First-principles data

orthorhombic CuPd2Hf (Pmmn) / PET-MAD-S 1.6 (machine-learned potential) / ΔEf -0.64 eV/atom
Fe2AuNi4 (Imm2) / r2SCAN / ΔEf 0.02 eV/atom
orthorhombic NiNbSi (Pnma) / r2SCAN / ΔEf -0.76 eV/atom
monoclinic InCd2AuSe4 (Cm) / SOGGA / ΔEf -0.35 eV/atom
Ti10FeCo (I4/mmm) / r2SCAN / ΔEf -0.05 eV/atom
monoclinic ordered SrCuCrTe0.5S2.5 (Pm) / PBEsol / ΔEf -0.96 eV/atom
monoclinic GaAlHgSe2Te2 (C2) / PBEsol / ΔEf -0.43 eV/atom
rhombohedral BiInK2I6 (R3) / r2SCAN / ΔEf -1.13 eV/atom